DFT results

| Crystal | Case | Method | Remark | E$_a$(molecular desorption, 250 °C) in the Arrhenius rate law [eV] | log10 of the rate coefficient for molecular desorption in s⁻¹ at 150 °C | log10 of the rate coefficient for molecular desorption in s⁻¹ at 250 °C | log10 of the rate coefficient for molecular desorption in s⁻¹ at 350 °C |
|---|---|---|---|---|---|---|---|
| OH-terminated amorphous HfO$_2$ (6.7 OH nm⁻²) | HfI4 adsorbed on a full inhibitor layer of bis(dimethylamino)dimethylsilane (bound by SiMe2(NMe2)2 + H* → SiC4H12N* + C2H7N; 1.7 per nm²), 1.19 nm² cell | transition-state theory on optB88-vdW//r2SCAN+rVV10 | not checked against measurements; one patch of a glass that a learned potential made; with estimated vibrations | 0.67 | 9.8 | 11.3 | 12.4 |